Simulation summary

reaction NiCp(NO)* → Ni(NO)* + (Cp)* on Ni-terminated δ-Ni2Si(100) (axes b < a < c) precovered with 22.9 Ni per nm², 1.05 nm² surface supercell by rev-vdW-DF2 (remark: the saddle has no imaginary mode on a rigid slab) → TS Ni···C distance (bond cleavage) 2.28 Å, net atomic Bader charges summed over the adsorbate in the transition state -0.62 e, ΔE_ZPE‡ for the forward reaction -0.03 eV